- amorphous Ga-Zn oxide (Ga:Zn = 1:2), Zn atom (bonded to 4 O; to 5 O without the defect; 3.79 Å from the defect) at interstitial H (charge -1; as a hydroxyl; nearest metals Zn at 2.4 Å, Zn at 2.4 Å, Ga at 2.5 Å, Zn at 2.9 Å and Zn at 3.1 Å): LAK on r²SCAN geometries (remark: such values missed their lab check; a learned potential made the glass; metals trap two of the electrons, and in HSE06 such forms are almost never as stable as charge +1; includes a lasting rearrangement of the glass) ⁶⁷Zn quadrupolar coupling constant C_Q -16.1 MHz
- the reaction HI* → H* + I* on Ir(111) precovered with 1.9 (Cp) per nm², 1.61 nm² cell: r²SCAN+rVV10//rev-vdW-DF2 (remark: the same calculation in rev-vdW-DF2 missed its lab check on clean surfaces' barriers; the layer rearranges into a lower form than its reference; the layer has a lower arrangement that the search missed; counts from the reactant's rearranged layer; the top may be too high, as its layer is in a higher form than the reactant's; the saddle is mainly another motion than the bond's breaking) energy barrier for the surface reaction from the adsorbed initial state 0.13 eV
- hafnium zirconate (space group Pc), Ga_Hf-Ga_Hf associate, polar orthorhombic phase, Hf and Zr in alternate (001) planes, charge -1, spin 1/2, about C1 symmetry, nucleus: Ga with 4 O at 1.90 to 1.97 Å, part of the defect, 2.7 Å from the atom with the most spin: r²SCAN on HSE06 geometries (remark: this charge is never the stable one) ⁶⁹Ga nuclear quadrupole coupling eQV_zz/h 23.0 MHz, Voronoi atomic spin population ρ -0.002 electrons
- cleavage of SiH₃Cl* into SiH₂Cl* + H* on a tetragonal MoSi₂(112) slab terminated by Si and pre-covered by 2.4 (CH₃)₃CN per nm², periodic surface cell of 1.65 square nanometres: RPBE//rev-vdW-DF2 reverse E_a relative to isolated adsorbed products 1.46 eV, energy of the activated complex relative to the reactant in the gas phase 1.28 eV
- molybdenum (100) (clean starting surface, added fluorine coverage 7.6 nm⁻²), recoil ejection of F from the surface, outward normal impulse on the fluorine atom, bound to the surface via 2 molybdenum neighbors and recessed 0.01 Å from the highest atom, recoil energy 6.058 eV, one trajectory in a 0.79 nm² cell at 0 K: r²SCAN molecular dynamics (remark: the fragment may still share charge with the slab where its flight was stopped) maximum restoring force F_max on F 3.02 eV/Å, upward displacement of the F atom at maximum force 0.63 Å, emission angle with respect to the normal at the moment the fluorine escapes the surface 6 degrees, parallel kinetic energy E_∥ of F on clearing the surface 0.02 eV, slab kinetic energy as the F atom clears the surface 0.08 eV, maximum slab-atom displacement d_max as the F clears the surface 0.08 Å
- gas-phase dissociative electron attachment e⁻ + Co(vtms)(CO)2(NO) → Co(vtms)(CO)2⁻ + NO, vtms: vinyltrimethylsilane: ωB97M-V//ωB97X-D3(BJ) (remark: not checked against measurements; the double hybrid and the other functionals disagree; spin-contaminated) minimum energy thermochemically required for the reaction at 0 K -0.21 eV
- •Si≡Si3 defect near the HfSiO₄/Si(001) interface, 0.5 Å into the Si from interface 2, the lower (001) face of Si against HfSiO4, total charge 0, reaction: Si• + HCl → Si-Cl + H: r2SCAN meta-GGA (remark: one path at one site in one model; a route with other bond changes is lower; the released atom ends up bonded, not free; only H's modes are counted; not checked against measurements) zero-point vibrational energy (ZPVE) correction to the forward barrier height, with H -0.124 eV, forward-barrier shift from zero-point motion with deuterium -0.088 eV, ZPVE correction to the reverse reaction barrier with H -0.142 eV, ZPE correction to the reverse activation energy (D) -0.100 eV, ZPE correction to the reaction energy (H) 0.018 eV, ZPE correction to the reaction energy (D) 0.012 eV
- the reaction Ta(CH3)Cl2* → Ta(CH3)Cl* + Cl* on N-terminated ε-TaN(10-11): harmonic transition-state theory on rev-vdW-DF2 (remark: this method missed its lab check on barriers) log10 of the forward rate coefficient in s⁻¹ at 200 °C 9.9, log10 of the forward rate coefficient in s⁻¹ at 300 °C 10.3, log10 of the forward rate coefficient in s⁻¹ at 400 °C 10.6, common logarithm of the rate constant of the back reaction in s⁻¹ per site, at 300 °C and unit coverages 5.8
- amorphous HfO₂ on an amorphous SiO₂ substrate, O atom (bonded to 3 Hf at 2.01 to 2.22 Å; 2.3 Å from the defect's centre; 2.3 Å into the amorphous HfO2 from the interface) at an O vacancy with added H (charge -1; 1.5 Å into the amorphous HfO2 from the interface) in a stack: r²SCAN ΔSCF on HSE06 geometries (remark: atoms' shifts narrowly missed their lab check; one small model of the interface) O 1s binding energy shift relative to the average inside the defect-free amorphous HfO₂ 0.37 eV
- alpha-quartz silicon(IV) oxide (space group P3₂21), Zr_Si-Kᵢ associate, lowest formation energy configuration for each q: HSE06 hybrid DFT (remark: depends on the cell's size; not checked against measurements) hydrostatic strain-induced shift in formation energy for charge state q = +1 at ΔV/V = -1.5%, with E_F at the valence band maximum 156 meV, change in defect formation energy at -2% biaxial strain in the (001) plane for charge state +1, with the Fermi level at the VBM 424 meV, change in defect formation energy at -1% strain under uniaxial stress along [100] for charge state +1, most favorable orientation, Fermi level at the VBM 29 meV
- zinc-blende ZnS (space group F-43m), Si on S's site: r²SCAN with HSE06 band edges (remark: an unsure finite-size correction; may be too deep; the host's gap may be too narrow) (2+/4+) charge transition level above the VBM 0.55 eV, (2+/4+) charge transition level below the CBM 2.83 eV
- α-aluminum(III) oxide, C_Al-C_O associate, charge 0, spin 1/2, about C1 symmetry, nucleus: C with 1 C at 1.34 Å and 3 Al at 2.06 to 2.23 Å, part of the defect and with the most spin: r²SCAN on HSE06 geometries (remark: in a test radical the isotropic part was over 25% off the all-electron value) carbon-13 contact hyperfine coupling 98.7 MHz, dipolar ¹³C hyperfine coupling constant T (A∥ = a_iso + 2T) 68.7 MHz
- In-Ga-Zn oxide (amorphous, 3:2:1 metal atomic ratio), Ga atom (bonded to 4 O; 3.93 Å from the defect) at interstitial H (charge -1; as H on metal; nearest metals Ga at 1.5 Å, In at 2.3 Å, Ga at 3.4 Å, Ga at 3.7 Å and Zn at 3.8 Å): LAK on r²SCAN geometries (remark: such values missed their lab check; a learned potential made the glass; usually not the lowest form at this charge; includes a lasting rearrangement of the glass) C_Q(⁷¹Ga) 13.7 MHz
- In4AsP3 (space group P-43m), Br on P's site, an ordered alloy: r²SCAN+rVV10 nearest-neighbor Br-In distance (charge state +2) 2.93 Å, distance of the Br atom from the lattice site, charge +2 0.01 Å
- the reaction cyclo[CH(SiI3)CHCHCHCH]* → (Cp)* + SiI3* on Ni/Si-terminated NiSi(010) (axes b < a < c): rev-vdW-DF2 Si–C distance in the transition state, breaking bond 2.63 Å, TS imaginary mode frequency with a frozen slab (absolute value) 66 cm^-1, net Bader charge on the adsorbate in the activated complex -1.40 e, ZPVE correction to the forward barrier height -0.05 eV
- indium monophosphide (space group F4̄3m), Te on P's site at the In core of the 90° Shockley partial, Burgers vector 1/6⟨112⟩, line along ⟨110⟩, glide plane (111), core structure: glide set, with the double-period reconstruction, one defect per 16.7 Å of line: HSE06 on r²SCAN geometries (remark: not checked against measurements) most stable charge state at the dislocation core with the Fermi level 64% of the way up the gap 1 e, thermodynamically stable defect charge state in bulk, E_F at 64% of the band gap above the VBM 1 e
- W deposition on an W(110) substrate by thermal ALD with sequential exposures to WF₆ and then H₂, doses: 10 Pa for 2 s then 100 Pa for 10 s, with 5 s purges: a mean-field microkinetic model on rev-vdW-DF2 (worse than guessing on published processes) (remark: this model missed its lab check) lowest deposition temperature within the ALD window, scanned from 50 to 400 °C 225 °C, top of the ALD temperature window over a 50 to 400 °C sweep 400 °C
- Mg substituting for Cu at the Σ5 (310)[001] symmetric tilt grain boundary in θ-CuAl2, segregant areal density 1.1 nm^-2: LAK + Landauer transport (remark: the same calculation in r2SCAN missed its lab check on pure metals' clean boundaries; may include another fault beside the boundary; may not be converged) added area-specific resistance vs. the undoped boundary 0.083 fΩ m², specific resistance 0.607 fΩ m², mean electron reflection probability 35.6 %, area-normalised Landauer conductance, G/A 0.5857 ×10¹⁵ S/m²
- In-Ga-Zn oxide (amorphous, 2:1:2 metal atomic ratio), O atom (bonded to 1 In and 2 Zn; 2.94 Å from the defect) at interstitial H (charge +1; as a hydroxyl; nearest metals Zn at 2.5 Å, Ga at 2.5 Å, Zn at 2.5 Å, In at 2.7 Å and In at 2.7 Å): LAK on r²SCAN geometries (remark: such values missed their lab check; a learned potential made the glass; includes a lasting rearrangement of the glass) ¹⁷O C_Q -1.45 MHz
- TiN(111) with a complete NH monolayer at the would-be N positions, O atom (bonded to Ru, and to Ti of the surface; one of 2 alike) of intact adsorbed RuO4, at a coverage of 1.08/nm²: RPBE ΔSCF on r²SCAN+rVV10 geometries (remark: its lab check passed, but had no case like this; an idealized termination; a bond of the surface opens) E_B(O 1s) (E_F = 0, calibrated to one experimental line) 529.64 eV
- the aqueous cleavage of the Si-O bond of Si(OH)3-OH by water, 4 further explicit waters, in pure water, associative path: ωB97M-V/SMD//B3LYP-D4 (remark: this method missed its lab check) reactant complex (RC) electronic energy relative to infinitely separated reactants -53.0 kJ/mol, TS1 electronic energy relative to infinitely separated reactants (Si-O bond forming, H transferring) 16.6 kJ/mol, electronic energy of formation of the first intermediate (adduct) from the isolated reactants 14.7 kJ/mol, electronic energy of the second transition state (2 hydrogen transfers) with respect to the isolated reactants 23.3 kJ/mol, electronic energy of the second reaction intermediate (adduct) measured from the reactants at infinite separation -10.7 kJ/mol, electronic energy of the third transition state (Si–O bond breaking) with respect to the separated reactants -6.3 kJ/mol
- bare Cu(100) surface, surface Cu atom (bonded to 8 Cu, and to Cl of the adsorbate; level with the adsorbate-free surface's top heavy atom; one of 8 alike) beside reacted Cl2 (split into 2 × Cl (on Cu)), at a coverage of 0.99/nm²: PBEsol ΔSCF on r²SCAN+rVV10 geometries (remark: other products may be lower) E_B(Cu 2p3/2) (E_F = 0, calibrated to one experimental line) 932.53 eV, ΔE_B(Cu 2p3/2) relative to the substrate line -0.28 eV
- dissociation of adsorbed N₂H₄ into adsorbed NH₂NH and H on Ru(101̄5) at an EtCp precoverage of 1.8 nm⁻², periodic surface cell of 1.69 square nanometres: RPBE//rev-vdW-DF2 (remark: any barrier to entering the layer is left out) energy of the activated complex relative to the reactant in the gas phase 0.34 eV
- polar Pca2_1 HfO₂(001) slab between the (110) faces of two tungsten electrodes shorted together, 8 cation planes thick, bcc W strained to fit the film, abrupt single-domain model, polarization counted from cubic fluorite, polarized from bottom to top, with one O moved from the film's outermost layer into the electrode at the top interface, one per 79 Å², neutral cell: PBEsol with a finer k-mesh on r²SCAN+rVV10 geometries (remark: the same calculation in r2SCAN+rVV10 missed its lab check) energy to transfer that O atom into the electrode 3.20 eV